Computed values

According to r²SCAN+U, CaMg$_{14}$TiO$_{16}$ (P4/mmm) has a mean Bader charge (Ca) of 1.47 e, a mean Bader charge (Mg) of 1.74 e, a mean Bader charge (Ti) of 1.51 e and a mean Bader charge (O) of -1.71 e.

At the r²SCAN level, AmB$_{2}$O$_{4}$Cl (P-1) shows an electron effective mass of 30.00 m_e.

At the r²SCAN+SOC level, CsCaSb (P4/nmm) shows a r2SCAN gap with the coupling of 2.00 eV.

According to r²SCAN, SrAu$_{4}$Sn (F-43m) has a formation energy of -0.41 eV/atom.

At the r²SCAN+rVV10 level, Na$_{2}$AgPbCl$_{6}$ (R3) shows a magnetic moment of 0.00 μB/atom.

According to r²SCAN, Sr2Ca6Pt (Fm-3m) has a colour CIELAB (L*) of 86, a colour CIELAB (a*) of -3, a colour CIELAB (b*) of 9 and a colour CIELAB (C*) of 9.

According to HSE, lead telluride (P6$_{3}$/mmc) has a theoretical band gap of 0.41 eV. In experiments on PbTe (phase not stated), the band gap is 0.31 eV (300 K, at L point).

According to r²SCAN, Y4MgRh2Cu (P4/mmm) has a mean interband ε2 from 800 to 2500 nm of 25.

According to r²SCAN, ZrTi$_{2}$Fe$_{4}$As$_{4}$ (Pm) has a nearest neighbours (Fe–As) of 2.41 Å, a nearest neighbours (Ti–As) of 2.53 Å and a nearest neighbours (Zr–As) of 2.70 Å.

At the r²SCAN level, Hf$_{2}$TiPt (P4/mmm) shows a states at Fermi level with spin-orbit coupling of 0.56 per eV per atom and a cohesive energy with spin-orbit coupling of 6.05 eV/atom.

According to r²SCAN, Ag$_{3}$Sc$_{3}$HfSe$_{8}$ (R-3m) has an energy above hull of 33 meV/atom, a cohesive energy of 4.45 eV/atom, a density of 6.03 g/cm³ and a formation energy with spin-orbit coupling of -1.299 eV/atom.

At the r²SCAN level, Sc$_{6}$SbSe$_{2}$S$_{3}$ (C2/m) shows a unscreened plasma energy of free electrons of 3.27 eV, a least unscreened plasma energy over polarisations of 2.49 eV, a lowest plasmon of 18.53 eV, a plasmonic quality −ε1/ε2 at 633 nm of 0.22, a sunlight absorbed by an opaque piece of 50 % and a daylight through a 10 nm film of 52 %.

At the r²SCAN+rVV10 level, Sn$_{4}$SbSe$_{3}$ (I4/mmm) shows a band centre from the Fermi level (filled shells, Sb 5p) of -3.27 eV, an electrons per atom (filled shells, Se 4p) of 4.5 and a band centre from the Fermi level (filled shells, Se 4p) of -3.45 eV.

At the r²SCAN level, Ti2CrIr2PdAl2 (P-4m2) shows a states at Fermi level with spin-orbit coupling of 0.44 per eV per atom.

At the r²SCAN level, ordered TiTa$_{0.5}$Nb$_{0.5}$ (F-43m) shows a shear modulus of 29.0 GPa, a Young's modulus of 81.5 GPa, a Poisson ratio of 0.40, a density of 8.66 g/cm³, a hydrostatic bulk modulus of 143 GPa and a universal anisotropy index of 0.06.

At the r²SCAN+rVV10 level, Y$_{6}$PtBi$_{2}$ (P-62m) shows a magnetisation of 0.20 T and a spin polarisation at Fermi level of 32 %.

According to r²SCAN+U, CsGdFeO$_{3}$ (P2$_{1}$/m) has an electron effective mass of 2.00 m_e.

According to r²SCAN, Cu$_{5}$Au$_{5}$Zn$_{2}$ (C2/m) has a states at the Fermi level per eV per atom of its element (Cu 3d) of 0.099, a states at the Fermi level per eV per atom of its element (Au 5d) of 0.068 and a states at the Fermi level per eV per atom of its element (Zn 3d) of 0.006.

At the r²SCAN shifted to the HSE06 gap level, calcium hydride fluoride (F-43m) shows an onset of direct absorption at 10 per μm of 6.62 eV, a direct absorption at 589 nm of 0.00 per μm and an efficiency of an ideal solar cell 0.5 μm thick by direct absorption of 0.0 %.

At the HSE level, K$_{2}$CeCuF$_{8}$ (P-1) shows a theoretical least direct gap of 3.26 eV.

At the r²SCAN+rVV10 level, C$_{14}$H$_{17}$ClN$_{2}$ (P-1) shows a formation energy of -0.09 eV/atom.

At the r²SCAN level, YNpGe$_{2}$O$_{8}$ (I-4m2) shows a site moments (Np) of 1.85 μB.

According to r²SCAN, the 99Ru Mössbauer spectrum of Sc2RuPdGa4 (Amm2) has an isomer shift against Ru metal (Ru) of -0.29 mm/s, a quadrupole coupling (Ru) of 0.17 mm/s, a field gradient Vzz (Ru) of 2.14 ×10²¹ V/m² and a field gradient's asymmetry (Ru) of 0.25.

According to r²SCAN, WMo (P4/nmm) has a plasma frequency of 7.40 eV, a rms Fermi velocity of 8.83 ×10⁵ m/s, a resistivity times mean free path of 8.58 ×10⁻¹⁶ Ω m², a lowest plasma frequency of 7.39 eV, a highest plasma frequency of 7.42 eV and a resistivity times mean free path along best axis of 8.29 ×10⁻¹⁶ Ω m².